Calculated properties

crystal & symmetry & theory & result \\
\hline
Nb$_3$Rh$_3$Pd$_2$ & Pmmm, no. 47 & DFT (r2SCAN) & mean Bader effective charge Q$_B$ of Nb 1.15 e; mean Bader effective charge Q$_B$ of Rh -0.66 e; mean Bader effective charge Q$_B$ of Pd -0.73 e \\
Mn13Fe2 & P-1 & DFT (r2SCAN) & mean Bader effective charge Q$_B$ of Mn 0.04 e; mean Bader effective charge Q$_B$ of Fe -0.27 e \\
RbPb$_2$BiCl$_8$ & P2/m, no. 10 & r2SCAN+rVV10 & mean Bader effective charge Q$_B$ of Rb 0.86 e; mean Bader effective charge Q$_B$ of Pb 1.36 e; mean Bader effective charge Q$_B$ of Bi 1.78 e; mean Bader effective charge Q$_B$ of Cl -0.67 e \\
YMgO(BO3) & Pnma & DFT (r2SCAN) & mean Bader effective charge Q$_B$ of Y 2.22 e; mean Bader effective charge Q$_B$ of Mg 1.78 e; mean Bader effective charge Q$_B$ of B 2.40 e; mean Bader effective charge Q$_B$ of O -1.60 e \\
YAg(SO4)2 & R-3 & DFT (r2SCAN) & mean Bader effective charge Q$_B$ of Ag 0.81 e; mean Bader effective charge Q$_B$ of Y 2.39 e; mean Bader effective charge Q$_B$ of S 4.08 e; mean Bader effective charge Q$_B$ of O -1.42 e \\
CdCoIO6 & P312 & DFT (r2SCAN) & mean Bader effective charge Q$_B$ of Cd 1.47 e; mean Bader effective charge Q$_B$ of Co 1.52 e; mean Bader effective charge Q$_B$ of I 3.55 e; mean Bader effective charge Q$_B$ of O -1.09 e \\
Sc$_2$InSn & P4/mmm, no. 123 & DFT (r2SCAN) & mean Bader effective charge Q$_B$ of Sc 1.22 e; mean Bader effective charge Q$_B$ of In -1.06 e; mean Bader effective charge Q$_B$ of Sn -1.39 e \\
Ba$_2$BiF$_8$ & Imm2, no. 44 & DFT (r2SCAN) & mean Bader effective charge Q$_B$ of Ba 1.74 e; mean Bader effective charge Q$_B$ of Bi 2.54 e; mean Bader effective charge Q$_B$ of F -0.75 e \\
KLiCuI$_3$ & P2$_1$/m, no. 11 & r2SCAN+rVV10 & mean Bader effective charge Q$_B$ of K 0.82 e; mean Bader effective charge Q$_B$ of Li 0.91 e; mean Bader effective charge Q$_B$ of Cu 0.34 e; mean Bader effective charge Q$_B$ of I -0.69 e \\
Bi$_3$ScCr$_2$O$_{12}$ & C2/c, no. 15 & DFT (r2SCAN) & mean Bader effective charge Q$_B$ of Bi 2.07 e; mean Bader effective charge Q$_B$ of Sc 2.12 e; mean Bader effective charge Q$_B$ of Cr 2.20 e; mean Bader effective charge Q$_B$ of O -1.06 e \\
CaPt$_3$As & P4/nmm, no. 129 & DFT (r2SCAN) & mean Bader effective charge Q$_B$ of Ca 1.47 e; mean Bader effective charge Q$_B$ of Pt -0.52 e; mean Bader effective charge Q$_B$ of As 0.08 e \\
NaLi$_2$PuCl$_6$ & R3, no. 146 & r2SCAN+U & mean Bader effective charge Q$_B$ of Na 0.89 e; mean Bader effective charge Q$_B$ of Li 0.92 e; mean Bader effective charge Q$_B$ of Pu 2.08 e; mean Bader effective charge Q$_B$ of Cl -0.80 e \\
MgSiF$_6$ & R$\bar{3}$, no. 148 & DFT (r2SCAN) & mean Bader effective charge Q$_B$ of Mg 1.82 e; mean Bader effective charge Q$_B$ of Si 3.43 e; mean Bader effective charge Q$_B$ of F -0.87 e \\
Co3Ir & Cmmm & DFT (r2SCAN) & mean Bader effective charge Q$_B$ of Co 0.24 e; mean Bader effective charge Q$_B$ of Ir -0.72 e \\
LaAu$_2$InAl & P4/nmm, no. 129 & DFT (r2SCAN) & mean Bader effective charge Q$_B$ of La 1.64 e; mean Bader effective charge Q$_B$ of Au -1.78 e; mean Bader effective charge Q$_B$ of In 0.24 e; mean Bader effective charge Q$_B$ of Al 1.68 e \\
NbAu$_2$Zn & P4/mmm, no. 123 & DFT (r2SCAN) & mean Bader effective charge Q$_B$ of Nb 1.09 e; mean Bader effective charge Q$_B$ of Au -0.81 e; mean Bader effective charge Q$_B$ of Zn 0.53 e \\